{"compound": "titanium nitride (TiN)", "space_group": "Fm-3m", "system": "freestanding [100]-oriented nanowire, 1.6 nm in diameter,, 90 atoms per repeat, as Ti45N45, 300 K, current along the wire", "method": "DFT (r2SCAN)", "remark": "not checked against measurements", "ballistic-limit conductance (chemical potential shift Δμ = -0.2 eV) [G₀]": 21.4, "ballistic-limit conductance (chemical potential shift Δμ = -0.1 eV) [G₀]": 24.7, "ballistic-limit conductance (chemical potential shift Δμ = +0.1 eV) [G₀]": 27.4, "ballistic-limit conductance (chemical potential shift Δμ = +0.2 eV) [G₀]": 26.6}
{"compound": "Al3Hf", "space_group": "I4/mmm", "system": "free-standing 0.97 nm diameter [110] nanowire, D022 structure, 24 atoms per repeat, as Al18Hf6, 300 K, current along the wire", "method": "RPBE on rescaled r2SCAN geometries", "remark": "not checked against measurements", "ballistic conductance [G₀]": 4.96, "ballistic Landauer conductance per cross-sectional area G/A [×10¹⁵ S/m²]": 0.509, "ballistic conductance per unit area relative to bulk": 1.12, "conductivity relative to bulk at the same constant relaxation time": 0.473}
{"compound": "WSi2", "space_group": "I4/mmm", "system": "free-standing 2.04 nm diameter [100] nanowire, 78 atoms per repeat, as W26Si52, 300 K, current along the wire", "method": "RPBE on rescaled r2SCAN geometries", "remark": "not checked against measurements; functionals differ widely on its moments; its moments gain little, and may vanish with more k-points", "ballistic conductance [G₀]": 14.6, "ballistic Landauer conductance per cross-sectional area G/A [×10¹⁵ S/m²]": 0.339, "ballistic conductance per unit area relative to bulk": 2.59, "conductivity relative to bulk at the same constant relaxation time": 0.989}
{"compound": "titanium trialuminide (Al3Ti)", "space_group": "I4/mmm", "system": "freestanding [110]-oriented nanowire, 1.33 nm in diameter,, D022 structure, 48 atoms per repeat, as Al36Ti12, 300 K, current along the wire", "method": "PBEsol on rescaled r2SCAN geometries", "remark": "not checked against measurements", "ballistic-limit conductance (chemical potential shift Δμ = -0.2 eV) [G₀]": 5.15, "ballistic-limit conductance (chemical potential shift Δμ = -0.1 eV) [G₀]": 5.04, "ballistic-limit conductance (chemical potential shift Δμ = +0.1 eV) [G₀]": 5.80, "ballistic-limit conductance (chemical potential shift Δμ = +0.2 eV) [G₀]": 4.71}
{"compound": "zirconium disilicide (ZrSi2)", "space_group": "Cmcm", "system": "freestanding [100]-oriented nanowire, 1.32 nm in diameter,, 30 atoms per repeat, as Zr10Si20, 300 K, current along the wire", "method": "PBEsol on rescaled r2SCAN geometries", "remark": "not checked against measurements; partly reconstructed from the ideal cut", "ballistic-limit conductance (chemical potential shift Δμ = -0.2 eV) [G₀]": 4.82, "ballistic-limit conductance (chemical potential shift Δμ = -0.1 eV) [G₀]": 3.29, "ballistic-limit conductance (chemical potential shift Δμ = +0.1 eV) [G₀]": 4.92, "ballistic-limit conductance (chemical potential shift Δμ = +0.2 eV) [G₀]": 5.76}
{"compound": "hafnium nitride (HfN)", "space_group": "Fm-3m", "system": "freestanding [100]-oriented nanowire, 0.76 nm in diameter,, 18 atoms per repeat, as Hf9N9, 300 K, current along the wire", "method": "DFT (r2SCAN)", "remark": "not checked against measurements", "ballistic conductance [G₀]": 6.42, "ballistic Landauer conductance per cross-sectional area G/A [×10¹⁵ S/m²]": 1.09, "ballistic conductance per unit area relative to bulk": 1.02, "conductivity relative to bulk at the same constant relaxation time": 0.820}